First-principles data

When Ga₅As₅H₅I₂BrCl₂ [Pmn2₁] is calculated with r2SCAN with independent particles and HSE06's gap, at 589 nm, the birefringence at 589 nm, if that lies below the direct gap is 0.310 and the refractive index at 589 nm, if that lies below the direct gap is 2.46.
When PdRhMg₄ [P4/nbm] is calculated with r²SCAN, the bulk modulus is 65 GPa.
When the (311̄) surface plane of ZrHfC [C2/m] is calculated with r²SCAN, the work function is 3.62 eV.
We ran HSE06+D3 on AuCsI₂ [P6₃/mmc] and found that its magnetic moment is 0.00 μB per atom.
When ZrBiYPbO₆ [P1̄] is calculated with HSE06 with spin-orbit coupling, the spin splitting at the conduction edge in HSE06 is 0.000 meV, the band gap with spin-orbit coupling in HSE06 is 3.13 eV, the spin splitting at the valence edge in HSE06 is 0.000 meV, the linear coefficient of the valence edge's spin splitting in HSE06 is 0.00 eV Å, the linear coefficient of the conduction edge's spin splitting in HSE06 is 0.00 eV Å and the excess of the least direct gap over the band gap with spin-orbit coupling in HSE06 is 0.00 eV.
When FeMn₃Ge₂ [Ibam] is calculated with r²SCAN, the density is 6.95 g/cm³, the energy above competing phases is 8 meV/atom, the cohesive energy is 3.85 eV/atom and the states at Fermi level is 0.70 per eV per atom.
We ran vdW-DF-cx on TiTa3S8 [P2/m] and found that its density is 6.27 g/cm³, its energy above competing phases is 10 meV/atom and its states at Fermi level is 0.37 per eV per atom.
When V₂Li₂SeS₃ [Pmc2₁] is calculated with an independent-particle absorption spectrum (r2SCAN+rVV10, shifted to HSE06's gap), the limiting solar efficiency of a film 30 nm thick is 23.3 %, the computed height of the onset of absorption above the band gap is 0.03 eV, the birefringence at 589 nm is 1.407 and the refractive index at 589 nm is 2.92.